Computed values

When CsO2 (space group I4/mmm) (under -2% of biaxial strain in the (001) plane) is calculated with PBEsol, the electronic density of states near the Fermi level (within about 0.4 eV) is 1.420 states/eV per atom.

We ran PBEsol on neutral Ti on the Zr site (Ti_Zr) in ZrTi2N3 (space group I4/mmm, tetragonal) (30-atom cell) and found that its electronic density of states near the Fermi level (within about 0.4 eV) is 0.407 states/eV per atom.

We ran PBEsol on P replacing C (P_C) in Ca2Y2CAs2 (space group P-6m2, hexagonal) (1 in 4) (remark: doubtful) and found that its electronic density of states near the Fermi level (within about 0.4 eV) is 0.241 states/eV per atom.

When a neutral Ni vacancy (site 3 of 4) in RuNiSi (space group Pm) (24-atom cell) is calculated with PBEsol, the electronic density of states near the Fermi level (within about 0.4 eV) is 0.705 states/eV per atom.

We ran r2SCAN on As substituting for Se (next to 3 Ga) in ScInGa2Se6 (space group P-3m1) (1 in 18) and found that its electronic density of states near the Fermi level (within about 0.4 eV) is 0.260 states/eV per atom.

We ran GFN1-xTB (tight binding) on TaNbW2Se8 (space group Pmm2, orthorhombic) and found that its electronic density of states near the Fermi level (within about 0.4 eV) is 0.473 states/eV per atom.

We ran PBE on A15 Nb3Sn (space group Pm-3n) (remark: doubtful) and found that its electronic density of states near the Fermi level (within about 0.4 eV) is 1.091 states/eV per atom.

When NiZnAl4 (space group I422) is calculated with PBEsol, the electronic density of states near the Fermi level (within about 0.4 eV) is 0.372 states/eV per atom.

When neutral Sb on the Co site (Sb_Co) in costibite cobalt sulfoantimonide (24-atom cell) is calculated with r2SCAN, the electronic density of states near the Fermi level (within about 0.4 eV) is 0.302 states/eV per atom.

We ran PW91 on TiTaSi4 (space group Pmma, orthorhombic) and found that its electronic density of states near the Fermi level (within about 0.4 eV) is 0.358 states/eV per atom.

When vanadium aluminium carbide MAX phase is calculated with r2SCAN, the electronic density of states near the Fermi level (within about 0.4 eV) is 0.535 states/eV per atom.

When Al replacing Si (Al_Si) (site 1 of 2) in 6R-calcium disilicide (1 in 16) is calculated with WC, the electronic density of states near the Fermi level (within about 0.4 eV) is 0.187 states/eV per atom.

When the neutral Si vacancy (V_Si) (site 1 of 3) in Ba2SrSi6 (space group P-1, triclinic) (36-atom cell) is calculated with r2SCAN, the electronic density of states near the Fermi level (within about 0.4 eV) is 0.295 states/eV per atom.

We ran LDA on Al substituting for Si (site 2 of 2) in WSiC2 (space group P3m1) (1 in 8) and found that its electronic density of states near the Fermi level (within about 0.4 eV) is 0.360 states/eV per atom.

We ran LAK on Cs replacing Rb (Cs_Rb) in RbCd4As3 (space group R-3m, rhombohedral) (1 in 4) and found that its electronic density of states near the Fermi level (within about 0.4 eV) is 0.030 states/eV per atom.

We ran PBEsol on Al replacing Si (Al_Si) (site 2 of 5) in Si5CGe4 (space group R3m, rhombohedral) (1 in 15) and found that its electronic density of states near the Fermi level (within about 0.4 eV) is 0.133 states/eV per atom.

When the neutral Ru vacancy (V_Ru) (site 2 of 3) in Ru3Ir5 (space group Amm2, orthorhombic) (32-atom cell) is calculated with optB88-vdW, the electronic density of states near the Fermi level (within about 0.4 eV) is 1.011 states/eV per atom.

When the neutral S vacancy (V_S) in NbWS2Se2 (space group P-6m2, hexagonal) (24-atom cell) is calculated with r²SCAN+D3(BJ) (remark: doubtful), the electronic density of states near the Fermi level (within about 0.4 eV) is 0.251 states/eV per atom.

When Nb2Ti2CN3 (space group I4/mmm) is calculated with PBE, the electronic density of states near the Fermi level (within about 0.4 eV) is 0.400 states/eV per atom.

We ran PBEsol on a neutral Fe-on-Mn antisite in MnFe3 (space group P4/mmm) (32-atom cell) and found that its electronic density of states near the Fermi level (within about 0.4 eV) is 1.070 states/eV per atom, its spin polarization around the Fermi energy is 39.77 %, its total spin magnetic moment of the cell is 58.71 μ_B and its maximum site-projected spin moment is 2.330 μ_B.

We ran AM05 on the neutral Ge vacancy (V_Ge) (3-fold site) in SnSi4C3Ge2 (space group P3m1, trigonal) (30-atom cell) and found that its electronic density of states near the Fermi level (within about 0.4 eV) is 0.149 states/eV per atom.

When Ga4B2P5Sb (space group P3m1, trigonal) is calculated with PBE, the electronic density of states near the Fermi level (within about 0.4 eV) is 0.109 states/eV per atom.

When PdNi2Si6 (space group Fmmm, orthorhombic) is calculated with r2SCAN, the electronic density of states near the Fermi level (within about 0.4 eV) is 0.279 states/eV per atom.

When Sc replacing Ti (Sc_Ti) (15-fold site) in Ti7Nb3Si6 (space group P-62m, hexagonal) (1 in 14) is calculated with PBEsol, the electronic density of states near the Fermi level (within about 0.4 eV) is 0.790 states/eV per atom.